C$_{2}$H$_{2}$* → CHC* + H* on Mo(110) by harmonic transition-state theory on rev-vdW-DF2 (remark: this method missed its lab check on barriers) => log10 of the forward rate constant in s⁻¹ (200 °C) 3.5, log10 of the forward rate constant in s⁻¹ (300 °C) 5.3, log10 of the forward rate constant in s⁻¹ (400 °C) 6.5, log10 of the backward rate constant in s⁻¹ (300 °C, per site at unit coverages) 4.1, log10 of the reaction probability per collision from the gas (300 °C) 0.0
reaction Ru(PhEt)* + O* → Ru* + cyclo[C(CH2CH3)CH(O)CHCHCHCH]* on Ru(10-15), PhEt: ethylbenzene by harmonic transition-state theory on r2SCAN+rVV10//rev-vdW-DF2 (remark: the same calculation in rev-vdW-DF2 missed its lab check on barriers; the barrier may be too low, as DFT didn't follow the whole path; a much lower path may exist; only an estimate, as no saddle converged) => log10 of the forward rate constant in s⁻¹ (200 °C, per site at unit coverages) -22.5, log10 of the forward rate constant in s⁻¹ (300 °C, per site at unit coverages) -16.1, log10 of the forward rate constant in s⁻¹ (400 °C, per site at unit coverages) -11.6, log10 of the backward rate constant in s⁻¹ (300 °C, per site at unit coverages) 0.7